DFT results

With r2SCAN, we obtain for C on Si's site near the interface of nitrided SiO2 on the polar faces of 4H-SiC (5.8 Å into the 4H-SiC from interface 1, the Si face, (0001), of 4H-SiC against nitrided SiO2, at a site bonded to 4 C) (remark: one site in one model; shallow levels aren't counted) a stable charge state across the 4H-SiC band gap of 0.00 e.